Simulation summary

According to GGA-PBEsol, Ba₂AgAuAsP (#8) (remark: doubtful: it relaxed to a cell whose proportions differ from the given one's by over 8%) has a volume of 25.8 Å³ per atom.
At the LDA level, C7Ge4Si (P3m1) shows an average DOS within approximately ±0.4 eV of the Fermi level of 0.113 states/eV per atom.
According to r2SCAN+SOC, YTlPbI₆ (#149) has a computed band gap of 2.57 eV.
According to MACE-MPA-0 (machine-learned potential), Sc₃AlO (#47) (remark: without LO-TO splitting) has a highest Γ-point phonon frequency of 436 cm⁻¹.
At the GGA-PBEsol level, K₂TaNbO₆ (#44) ((010)-plane biaxial strain: -2%) shows a minimum optical phonon frequency ω_min at the Γ point (imaginary modes negative) of -178.6 cm⁻¹ and a direction-averaged n(0) of 2.420. In the lab, KTa0.5Nb0.5O3 (alloy) shows a refractive index of 2.275 (film, at 488 nm).
At the HSE06 level, ScIn₃Bi₂O₄ (#38) shows a volume of 18.8 Å³ per atom.
At the HSE06 level, LiTaRuGe (#216) (same cell size and shape as LiTaRuSn) shows a computed band gap of 1.34 eV.
At the GGA-PBEsol level, HfThCl₈ (#119) (remark: doubtful: the cell and its end members may not have kept one structure) shows a mixing energy relative to ThCl₄ and HfCl₄ in the I41/amd structure of 18.57 meV atom⁻¹.